formula	system	theory	remark	relative contribution of the named vibration to the band [%]
bare (111)-oriented Ir	band of the bend of IrH bonded to 9 Ir and Si (mixed with the rock of SiH2 bonded to three Ir; symmetric Ir-Si stretch of SiH2 bonded to three Ir; 2 modes per cell) at the reacting site before the step SiH3* → SiH2* + H* (earlier: SiH4 dissociates at its bond to H), 1.0 nm² cell	r2SCAN+rVV10	one H had left the Si atom beforehand, which the equation doesn't show	47
hydroxylated α-Al2O3(0001) surface with 15.3 bridging OH groups per nm²	band of the rock of CH3 bonded to N (the 3rd highest in wavenumber of 3 such; 2 modes per cell) at the reacting site after the step O-H* + SiMe2(NMe2)2 → O-SiMe2(NMe2)* + HNMe2, 1.4 nm² cell	r2SCAN+rVV10	the product may have lower forms	76
α-cristobalite SiO2(101) with 4.9 single silanols per nm²	band of the bend of OH bonded to Si (mixed with the Si-O stretch of OH bonded to Si; motion of the slab's own bonds; one mode per cell) at the reacting site before the step O-H* + Hf(OEt)4 → O-Hf(OEt)3* + EtOH, 1.6 nm² cell	r2SCAN+rVV10	-	61
β-Si3N4(0001) (NH2: 6.0 nm⁻², NH: 6.0 nm⁻²)	band of the twist of CH2 bonded to C and Ru (mixed with the rock of CH2 bonded to C and Ru; the higher in wavenumber of 2 such; one mode per cell) at the reacting site after the step Ru(dmbd)(CO)3 → Ru(dmbd)(CO)2* + CO (dmbd = 2,3-dimethylbutadiene), 1.5 nm² cell	r2SCAN+rVV10	the product may have lower forms	48
bare (0001)-oriented Ru	band of the skeletal bend at CH bonded to two C and Ru (mixed with the bend of CH bonded to two C and Ru; skeletal bend at Ru bonded to two C and 9 Ru; the higher in wavenumber of 2 such; one mode per cell) at the reacting site before the step C5H5* + H* → CpH (earlier: CpH dissociates at a bond to H), 1.0 nm² cell	r2SCAN+rVV10	-	40